Computed values

Formula; System; Method; Remark; Result
MgO; H_i defect, charge state +1; HSE06; -; "distance from H to O (the nearest O) 0.97 Å; stretching force constant between H and O (the nearest O) 45.2 eV/Å²; distance from H to Mg (the 3 nearest Mg) 1.92 Å; stretching force constant between H and Mg (the 3 nearest Mg) 3.9 eV/Å²; distance from H to O (the 2nd to 4th nearest O) 2.18 Å; stretching force constant between H and O (the 2nd to 4th nearest O) -0.9 eV/Å²"
amorphous ternary oxide containing indium and gallium in a mole ratio of 1 to 1; Ga atom (bonded to 4 O at 1.83 to 1.94 Å), pristine structure from quench run 1; r²SCAN; "such values missed their lab check; a learned potential made the glass"; "quadrupole coupling C_Q of ⁷¹Ga 12.9 MHz; field-gradient asymmetry η 0.27"
clean Ir(111); intact adsorbed EtSH, areal coverage of 0.98 per square nanometer; r²SCAN on r²SCAN+rVV10 geometries; -; work function with the adsorbate 4.44 eV
Ag; v_Ag-mediated Si_Ag diffusion, path: the lowest for long-range travel; RPBE; "a rival form or path lies close; the same calculation in PBEsol missed its lab check"; "lowest principal value of the saddle's elastic dipole less the ground state's orientation average (positive if it expands the crystal) 0.0 eV; middle principal value of the saddle's elastic dipole less the ground state's orientation average (positive if it expands the crystal) 1.6 eV; highest principal value of the saddle's elastic dipole less the ground state's orientation average (positive if it expands the crystal) 2.9 eV"
amorphous ternary oxide containing indium and gallium in a mole ratio of 3 to 1; "In atom (with a share of the trapped electrons; neighbours O at 2.08, 2.12, 2.27 and 2.29 Å; nearest metal In at 3.04 Å; 1.71 Å from the defect) at an O vacancy (charge 0; the missing O was bonded to 3 In; nearest metals In at 1.7 Å, In at 2.0 Å, In at 2.1 Å, In at 3.7 Å and In at 3.7 Å)"; HSE06 on r²SCAN geometries; "such values missed their lab check, which had only other elements; a learned potential made the glass; the structure isn't a minimum in HSE06; it may ionize in a larger cell"; "quadrupole coupling C_Q of ¹¹⁵In 302 MHz; field-gradient asymmetry η 0.72"
clean Ta(110); etch step CCl4(g) → CCl (on 4 Ta) + 3 Cl (each on 3 Ta) (CCl4 breaking its C-Cl bond), surface unit cell of 1.23 nm²; r²SCAN+rVV10; "not checked against measurements; no saddle was found"; activation barrier (from the start of the path) 0.00 eV
gaseous ZrI4; name: zirconium tetraiodide; ωB97M-V//ωB97X-D3(BJ); -; "Zr 4d share of the extra electron's orbital in the relaxed anion 71 %; I 5p share of the extra electron's orbital in the relaxed anion 21 %; share of the extra electron's orbital in the relaxed anion that lies outside the free atoms' occupied shells 8 %; root-mean-square radius of the extra electron's orbital in the relaxed anion 1.9 Å"
β-ZrF4(100); reaction Zr(OCH3)* + 3 F* → Zr vacancy + ZrF3(OCH3)(g) at a top Zr atom (originally bonded to 6 F), 1.54 nm² cell; r²SCAN+rVV10; not checked against measurements; desorption energy of the etch product 3.87 eV